Formula, Symmetry, System, Theory, Remark, Result, expt.
triclinic Ba4SnGeSeS7, "P1, No. 1", -, r2SCAN, -, volume 29.6 Å³ per atom, -
Ga3AlPAs3, P3m1, +2% biaxial strain in the (0001) plane, HSE06, -, strain normal to the (0001) plane -0.727 %, -
tetragonal CoPd3, "P4/mmm, No. 123", -2% biaxial strain in the (001) plane, MEAM (force field), without LO-TO splitting, highest zone-center phonon 287 cm⁻¹, -
trigonal Ta2Nb2CN, "P3m1, No. 156", -, PET-OMat-S (machine-learned potential), -, bulk modulus 229 GPa, -
KBiO2, C2/c, "+3% biaxial strain in the (010) plane, other dimensions held", r2SCAN, -, "energy relative to the unstrained cell 11.65 meV/atom; mean in-plane stress, positive in tension 3.029 GPa", -
Nb2ZnC, P63/mmc, -1% biaxial strain in the (10-10) plane, PET-OMat-S (machine-learned potential), -, volume 14.7 Å³ per atom, -
triclinic Cd8S2Te3Se3, "P1, No. 1", -, LDA, doubtful: it includes the strain energy of another functional's geometry, formation energy -0.47 eV per atom, -
Ba2ScO4, I4/mmm, -, PBEsol, doubtful: two programs disagree under PBEsol, density of states within about 0.2 eV of the Fermi level 1.115 states/eV per atom, -
tetragonal Ti2Cu4Ni2B, "I4/mmm, No. 139", -, r²SCAN+rVV10, -, volume 11.8 Å³ per atom, -
orthorhombic Pt4AgCu5, "Pmmm, No. 47", -, PBEsol, -, formation energy -0.09 eV per atom, -
tetragonal Ni6SnAs, "P4/mmm, No. 123", -, r2SCAN, -, volume 11.9 Å³ per atom, -
Hg4SSeTe2, R-3m, at 1.5 GPa, HSE06, -, density of states within about 0.2 eV of the Fermi level 0.439 states/eV per atom, -
tetragonal Hf2Cu, "P4/mmm, No. 123", -, PBEsol, -, formation energy -0.08 eV per atom, -
trigonal Pt3ZrS5Te3, "P3m1, No. 156", -, rVV10, -, bulk modulus 46 GPa, -
rhombohedral BiAlO3, -, -, LDA, -, formation energy -2.46 eV per atom, -
tetragonal Tl3H2F, "I4/mmm, No. 139", -, r2SCAN, -, formation energy -0.33 eV per atom, -
CaLi4P2, R-3m, -, rMS-RPBEl, doubtful: it includes the strain energy of another functional's geometry, formation energy -0.85 eV per atom, -
PdZn2, P-3m1, -, PBEsol, -, density of states within about 0.2 eV of the Fermi level 0.343 states/eV per atom; mean Fermi velocity 8.547 10⁵ m/s, -
cubic AuSnSb, "F-43m, No. 216", -, r2SCAN, without LO-TO splitting, highest zone-center phonon 89 cm⁻¹, -
orthorhombic NaCl, "Cmcm, No. 63", -, r²SCAN+rVV10, -, formation energy -2.06 eV per atom, "NaCl (rock salt (B1), Fm-3m): formation enthalpy = -410.9 kJ/mol (298 K)"
orthorhombic K2GeClBr3, "Immm, No. 71", -, HSE06, -, calculated band gap 1.75 eV, -
orthorhombic Hf6Mn3NiIr2, "Immm, No. 71", -, LDA, doubtful: it includes the strain energy of another functional's geometry, energy of mixing from Hf2MnIr and Hf2MnNi in the Fm-3m structure 14.20 meV/atom, -
orthorhombic HfNbTi2C4, "Pmm2, No. 25", -, r²SCAN+SOC, -, density of states within about 0.2 eV of the Fermi level 0.224 states/eV per atom, -
monoclinic NaY2AgSe4, "P2/m, No. 10", -1% uniaxial strain along [010], HSE06, -, longest distance from Se to its first shell of neighbours 3.001 Å; mean transverse strain 0.298 %, -